- TaAlMg$_{2}$O$_{6}$ (R3, no. 146), temperature: 300: Boltzmann equation in PET-MAD, on a structure that the potential relaxed and DFT didn't share of the lattice thermal conductivity that is tunnelling between modes at 300 K by the Boltzmann equation in a learned potential 5.60 %, share of the heat-carrying phonons' scattering that is by four-phonon collisions at 300 K by the Boltzmann equation in a learned potential 3.3 %, free path beyond which half of the heat is carried at 300 K by the Boltzmann equation in a learned potential 51.0 nm, lattice thermal conductivity along a at 300 K by the Boltzmann equation in a learned potential 8.08 W/(m K), lattice thermal conductivity along b at 300 K by the Boltzmann equation in a learned potential 8.08 W/(m K), lattice thermal conductivity along c at 300 K by the Boltzmann equation in a learned potential 5.46 W/(m K)
- MgZr7O15 (P-1), temperature: 300: Boltzmann equation in PET-MAD, on a structure that the potential relaxed and DFT didn't share of the lattice thermal conductivity that is tunnelling between modes at 300 K by the Boltzmann equation in a learned potential 65.19 %, share of the heat-carrying phonons' scattering that is by four-phonon collisions at 300 K by the Boltzmann equation in a learned potential 4.7 %, free path beyond which half of the heat is carried at 300 K by the Boltzmann equation in a learned potential 1.6 nm, lattice thermal conductivity along a at 300 K by the Boltzmann equation in a learned potential 1.87 W/(m K), lattice thermal conductivity along b at 300 K by the Boltzmann equation in a learned potential 1.72 W/(m K), lattice thermal conductivity along c at 300 K by the Boltzmann equation in a learned potential 1.73 W/(m K)
- GaZn$_{2}$LiO$_{4}$ (I$\bar{4}$, no. 82), temperature: 300: Boltzmann equation in PET-MAD, on a structure that the potential relaxed and DFT didn't share of the lattice thermal conductivity that is tunnelling between modes at 300 K by the Boltzmann equation in a learned potential 0.79 %, share of the heat-carrying phonons' scattering that is by four-phonon collisions at 300 K by the Boltzmann equation in a learned potential 5.7 %, free path beyond which half of the heat is carried at 300 K by the Boltzmann equation in a learned potential 90.3 nm, lattice thermal conductivity along a at 300 K by the Boltzmann equation in a learned potential 20.99 W/(m K), lattice thermal conductivity along b at 300 K by the Boltzmann equation in a learned potential 20.99 W/(m K), lattice thermal conductivity along c at 300 K by the Boltzmann equation in a learned potential 19.46 W/(m K)
- ZnAlON (R3m), temperature: 300, grain: 20: Boltzmann equation in PET-MAD, on a structure that the potential relaxed and DFT didn't share of the lattice thermal conductivity that is tunnelling between modes at 300 K by the Boltzmann equation in a learned potential 0.76 %, share of the heat-carrying phonons' scattering that is by four-phonon collisions at 300 K by the Boltzmann equation in a learned potential 5.3 %, free path beyond which half of the heat is carried at 300 K by the Boltzmann equation in a learned potential 103.9 nm, lattice thermal conductivity along a at 300 K by the Boltzmann equation in a learned potential 60.61 W/(m K), lattice thermal conductivity along b at 300 K by the Boltzmann equation in a learned potential 60.61 W/(m K), lattice thermal conductivity along c at 300 K by the Boltzmann equation in a learned potential 46.82 W/(m K)
- Y4NiRh3BiTe3 (R3m), temperature: 300: Boltzmann equation in PET-MAD, on a structure that the potential relaxed and DFT didn't share of the lattice thermal conductivity that is tunnelling between modes at 300 K by the Boltzmann equation in a learned potential 9.76 %, share of the heat-carrying phonons' scattering that is by four-phonon collisions at 300 K by the Boltzmann equation in a learned potential 11.8 %, free path beyond which half of the heat is carried at 300 K by the Boltzmann equation in a learned potential 16.5 nm, lattice thermal conductivity along a at 300 K by the Boltzmann equation in a learned potential 1.87 W/(m K), lattice thermal conductivity along b at 300 K by the Boltzmann equation in a learned potential 1.87 W/(m K), lattice thermal conductivity along c at 300 K by the Boltzmann equation in a learned potential 2.22 W/(m K)
- Y$_{3}$O$_{4}$I (Cmcm, no. 63), temperature: 300: Boltzmann equation in PET-MAD, on a structure that the potential relaxed and DFT didn't share of the lattice thermal conductivity that is tunnelling between modes at 300 K by the Boltzmann equation in a learned potential 4.19 %, share of the heat-carrying phonons' scattering that is by four-phonon collisions at 300 K by the Boltzmann equation in a learned potential 5.3 %, free path beyond which half of the heat is carried at 300 K by the Boltzmann equation in a learned potential 18.7 nm, lattice thermal conductivity along a at 300 K by the Boltzmann equation in a learned potential 8.57 W/(m K), lattice thermal conductivity along b at 300 K by the Boltzmann equation in a learned potential 4.50 W/(m K), lattice thermal conductivity along c at 300 K by the Boltzmann equation in a learned potential 6.31 W/(m K)
- MgZnSe2 (P-4m2), temperature: 300: Boltzmann equation in PET-MAD, on a structure that the potential relaxed and DFT didn't share of the lattice thermal conductivity that is tunnelling between modes at 300 K by the Boltzmann equation in a learned potential 0.28 %, share of the heat-carrying phonons' scattering that is by four-phonon collisions at 300 K by the Boltzmann equation in a learned potential 15.6 %, free path beyond which half of the heat is carried at 300 K by the Boltzmann equation in a learned potential 122.5 nm, lattice thermal conductivity along a at 300 K by the Boltzmann equation in a learned potential 18.03 W/(m K), lattice thermal conductivity along b at 300 K by the Boltzmann equation in a learned potential 18.03 W/(m K), lattice thermal conductivity along c at 300 K by the Boltzmann equation in a learned potential 15.82 W/(m K)
- Zn$_{4}$PTe$_{2}$I (I$\bar{4}$2m, no. 121), temperature: 300: Boltzmann equation in PET-MAD, on a structure that the potential relaxed and DFT didn't share of the lattice thermal conductivity that is tunnelling between modes at 300 K by the Boltzmann equation in a learned potential 3.35 %, share of the heat-carrying phonons' scattering that is by four-phonon collisions at 300 K by the Boltzmann equation in a learned potential 13.5 %, free path beyond which half of the heat is carried at 300 K by the Boltzmann equation in a learned potential 58.3 nm, lattice thermal conductivity along a at 300 K by the Boltzmann equation in a learned potential 2.84 W/(m K), lattice thermal conductivity along b at 300 K by the Boltzmann equation in a learned potential 2.84 W/(m K), lattice thermal conductivity along c at 300 K by the Boltzmann equation in a learned potential 3.22 W/(m K)